{"compound": "Ge(BF4)2", "space_group": "C2, monoclinic", "method": "r2SCAN meta-GGA", "powder SHG coefficient [pm/V]": 0.50, "max. d_SHG (all polarizations parallel) [pm/V]": 0.69, "Miller coefficient [pm/V]": 0.271}
{"compound": "Ca2YSbO6", "space_group": "R3, rhombohedral", "method": "r2SCAN meta-GGA", "powder SHG coefficient [pm/V]": 1.06, "max. d_SHG (all polarizations parallel) [pm/V]": 1.63, "Miller coefficient [pm/V]": 0.058}
{"compound": "ScNbO4", "space_group": "Pnc2", "method": "r2SCAN meta-GGA", "powder SHG coefficient [pm/V]": 3.62, "max. d_SHG (all polarizations parallel) [pm/V]": 4.97, "Miller coefficient [pm/V]": 0.057}
{"compound": "Ba3SrN2F2", "space_group": "Cm", "method": "r2SCAN meta-GGA", "powder SHG coefficient [pm/V]": 13.1, "max. d_SHG (all polarizations parallel) [pm/V]": 24.2, "Miller coefficient [pm/V]": 0.229}
{"compound": "CsLi(NH2)2", "space_group": "P6222", "method": "r2SCAN meta-GGA", "powder SHG coefficient [pm/V]": 0.00, "max. d_SHG (all polarizations parallel) [pm/V]": 0.00}
{"compound": "CaBi2PdO6", "space_group": "R3, rhombohedral", "method": "r2SCAN meta-GGA", "powder SHG coefficient [pm/V]": 24.8, "max. d_SHG (all polarizations parallel) [pm/V]": 36.7, "Miller coefficient [pm/V]": 0.130}
{"compound": "VBO4", "space_group": "I-4, tetragonal", "method": "r2SCAN meta-GGA", "powder SHG coefficient [pm/V]": 6.73, "max. d_SHG (all polarizations parallel) [pm/V]": 9.20, "Miller coefficient [pm/V]": 0.472}
{"compound": "MgZnO2", "space_group": "P3m1, trigonal", "method": "r2SCAN meta-GGA", "powder SHG coefficient [pm/V]": 2.06, "max. d_SHG (all polarizations parallel) [pm/V]": 2.86, "Miller coefficient [pm/V]": 0.107}
{"compound": "chalcopyrite zinc germanium dinitride", "method": "r2SCAN meta-GGA", "powder SHG coefficient [pm/V]": 4.69, "max. d_SHG (all polarizations parallel) [pm/V]": 6.41, "Miller coefficient [pm/V]": 0.048}
{"compound": "Ag2Al2Te3Se", "space_group": "C2, monoclinic", "method": "r2SCAN meta-GGA", "powder SHG coefficient [pm/V]": 29.5, "max. d_SHG (all polarizations parallel) [pm/V]": 46.1, "Miller coefficient [pm/V]": 0.120}
{"compound": "Mg2VN3", "space_group": "Cmc2_1, orthorhombic", "method": "r2SCAN meta-GGA", "powder SHG coefficient [pm/V]": 12.0, "max. d_SHG (all polarizations parallel) [pm/V]": 25.4, "Miller coefficient [pm/V]": 0.116}
{"compound": "Ag2MgScF7", "space_group": "Imm2, orthorhombic", "method": "r2SCAN meta-GGA", "powder SHG coefficient [pm/V]": 0.16, "max. d_SHG (all polarizations parallel) [pm/V]": 0.23, "Miller coefficient [pm/V]": 0.049}